{"compound": "adsorbed MoF6 on the Si0.5Ge0.5(100)-2×1 surface with singly H-terminated dimers (one H per dimer atom)", "system": "0.82 intact molecules per nm²", "method": "RPBE-D3//r²SCAN+rVV10", "remark": "not checked against measurements; the gap nearly closes, so it's sensitive to the cell and method; one random arrangement of the alloy; at best metastable, as a reacted form is lower in r2SCAN+rVV10", "adsorption energy E_ads (negative = exothermic) [eV]": -0.66}
{"compound": "SiCl2 adsorbed on Si-terminated MnP-type RhSi(011) (axes b < a < c)", "method": "RPBE//rev-vdW-DF2", "remark": "the same calculation in rev-vdW-DF2 missed its lab check", "E_ads (negative if bound) [eV]": -1.89, "formation energy (gas-phase references: HCl, SiH4, H2) [eV]": -1.98}
{"compound": "3-hexyne adsorbed on β-Si3N4(0001) with 6.0 F and 6.0 NH per nm²", "system": "0.67 intact molecules per nm²", "method": "RPBE-D3//r²SCAN+rVV10", "remark": "not checked against measurements", "adsorption energy E_ads (negative = exothermic) [eV]": -0.47}
{"compound": "In(EtCp) adsorbed on α-cristobalite SiO2(101) with 4.9 single silanols per nm²", "system": "0.61 intact molecules per nm²", "method": "HSE06-D3//r²SCAN+rVV10", "remark": "the same calculation in r2SCAN+rVV10 missed its lab check", "adsorption energy E_ads (negative = exothermic) [eV]": -0.80}
{"compound": "adsorbed SnCl4 on hydroxylated anatase-TiO2(001), 4.7 terminal OH/nm²", "system": "0.78 intact molecules per nm²", "method": "r²SCAN+rVV10", "remark": "not checked against measurements; the real surface's reconstruction is left out", "adsorption energy E_ads (negative = exothermic) [eV]": -0.83}
{"compound": "SiHCl3 adsorbed on the (111) facet of CoSi2 with Si as the terminating layer", "method": "RPBE//rev-vdW-DF2", "remark": "the same calculation in rev-vdW-DF2 missed its lab check", "E_ads (negative if bound) [eV]": 0.22, "formation energy (gas-phase references: HCl, SiH4, H2) [eV]": -1.92}
{"compound": "NH2 adsorbed on bare MgO(100)", "system": "coverage 0.71 per nm², intact", "method": "r²SCAN+rVV10", "remark": "not checked against measurements", "adsorption energy E_ads (negative = exothermic) [eV]": -0.68}
{"compound": "adsorbed N2O on fluorinated monoclinic-phase HfO2(001) with a bridging F density of 7.6 nm⁻²", "system": "0.95 intact molecules per nm²", "method": "rev-vdW-DF2//r²SCAN+rVV10", "remark": "not checked against measurements; one of several forms of this termination; the surface is metastable, as it has a lower form", "adsorption energy E_ads (negative = exothermic) [eV]": -0.43}
{"compound": "Mo(PhEt)2 adsorbed on Mo(110) precovered with 0.6 PhEt per nm²", "system": "1.75 nm² cell, PhEt: ethylbenzene", "method": "RPBE//rev-vdW-DF2", "remark": "the same calculation in rev-vdW-DF2 missed its lab check on clean surfaces", "E_ads (negative if bound) [eV]": 0.72, "change in adsorption energy relative to the clean surface (positive = weaker binding) [eV]": 0.50}
{"compound": "OH adsorbed on bare hexagonal La2O3(0001)", "system": "0.83 intact molecules per nm²", "method": "rev-vdW-DF2//r²SCAN+rVV10", "remark": "not checked against measurements", "adsorption energy E_ads (negative = exothermic) [eV]": -1.69}
{"compound": "adsorbed CH3CH2CH3 on Ru(0001)", "method": "optB88-vdW//rev-vdW-DF2", "remark": "the same calculation in rev-vdW-DF2 missed its lab check", "E_ads (negative if bound) [eV]": -0.47, "E_form using CH4 gas and H2 gas as references [eV]": 0.86}
{"compound": "MoO2Cl2 adsorbed on 4H-SiC(0001), with one H on each top Si atom", "system": "coverage 1.02 per nm², intact", "method": "RPBE-D3//r²SCAN+rVV10", "remark": "not checked against measurements", "adsorption energy E_ads (negative = exothermic) [eV]": -0.36}
{"compound": "SiH2Br2 adsorbed on Si-terminated tetragonal MoSi2(112)", "method": "rev-vdW-DF2", "remark": "this method missed its lab check", "E_ads (negative if bound) [eV]": -0.47, "formation energy (gas-phase references: HBr, SiH4, H2) [eV]": -1.99}
{"compound": "AlMe2Cl adsorbed on Si(100)-(2×1), with one H on each dimer atom", "system": "coverage 0.85 per nm², intact", "method": "rev-vdW-DF2//r²SCAN+rVV10", "remark": "not checked against measurements; counts from the monomer, though the vapour can be largely dimers", "adsorption energy E_ads (negative = exothermic) [eV]": -0.55}
{"compound": "CF2 adsorbed on TiN(111) with a full monolayer of NH at the next N lattice sites", "system": "1.08 intact molecules per nm²", "method": "rev-vdW-DF2", "remark": "not checked against measurements; an idealized termination; at best metastable, as a reacted form is lower in r2SCAN+rVV10", "adsorption energy E_ads (negative = exothermic) [eV]": -1.33}
{"compound": "NH3 on W(110) precovered with 0.5 ML O in threefold hollow sites, (2×1) cell", "system": "0.88 intact molecules per nm²", "method": "RPA@PBEsol//r²SCAN+rVV10", "remark": "not checked against measurements", "adsorption energy E_ads (negative = exothermic) [eV]": -1.09}
{"compound": "adsorbed HCl on Si/Ti-terminated Ti5Si3(0001)", "method": "optB88-vdW//rev-vdW-DF2", "remark": "the same calculation in rev-vdW-DF2 missed its lab check; the program warned about an electronic state", "E_ads (negative if bound) [eV]": -0.49}
{"compound": "CH4 on hydroxylated monoclinic ZrO2(-111) with 4.5 bridging OH per nm²", "system": "0.75 intact molecules per nm²", "method": "HSE06-D3//r²SCAN+rVV10", "remark": "not checked against measurements", "adsorption energy E_ads (negative = exothermic) [eV]": -0.31}
{"compound": "SiCl4 adsorbed on bare rutile SnO2(110)", "system": "coverage 0.78 per nm², intact", "method": "ωB97M-V//r²SCAN+rVV10", "remark": "not checked against measurements; depends on the slab's thickness; at best metastable, as a reacted form is lower in r2SCAN+rVV10", "adsorption energy E_ads (negative = exothermic) [eV]": -1.01}
{"compound": "ClF3/Ge(100)-(2×1)-H (one H bonded to each dimer atom)", "system": "0.78 intact molecules per nm²", "method": "rev-vdW-DF2//r²SCAN+rVV10", "remark": "not checked against measurements; at best metastable, as a reacted form is lower in r2SCAN+rVV10", "adsorption energy E_ads (negative = exothermic) [eV]": -0.67}
{"compound": "ZnMe2 adsorbed on bare bixbyite In2O3(111)", "system": "0.56 intact molecules per nm²", "method": "rev-vdW-DF2//r²SCAN+rVV10", "remark": "not checked against measurements; at best metastable, as a reacted form is lower in r2SCAN+rVV10", "adsorption energy E_ads (negative = exothermic) [eV]": -0.79}
{"compound": "HNEtMe adsorbed on hydroxylated α-Al2O3(0001), with 15.3 bridging OH per nm²", "system": "coverage 0.73 per nm², intact", "method": "RPBE-D3//r²SCAN+rVV10", "remark": "not checked against measurements", "adsorption energy E_ads (negative = exothermic) [eV]": -0.71}
{"compound": "Al(Me-amd)(C2H5)2 adsorbed on Al/Co-terminated CoAl(110)", "system": "Me-amd: N,N'-dimethylacetamidinate", "method": "RPBE//rev-vdW-DF2", "remark": "the same calculation in rev-vdW-DF2 missed its lab check", "E_ads (negative if bound) [eV]": 0.35, "E_f (vs. Al(s), CH4(g), NH3(g), H2(g)) [eV]": 7.91}
{"compound": "OH on defective single-layer MoS2 (unsupported), with 1 in 16 S sites of the top S layer vacant", "system": "0.72 intact molecules per nm²", "method": "r²SCAN+rVV10", "remark": "not checked against measurements", "adsorption energy E_ads (negative = exothermic) [eV]": -3.86}